First-principles data

CoVAsO6 [Cc] by DFT (PBEsol) -> average distance from the Co site to its 6 nearest neighbors 2.030 angstrom
Co3NiSb3As5 [Pm] by DFT (PBE) -> average distance from the Co site to its 6 nearest neighbors 2.437 angstrom
MgZnCo2F10 [C2] by r2SCAN meta-GGA -> average distance from the Co site to its 6 nearest neighbors 1.909 angstrom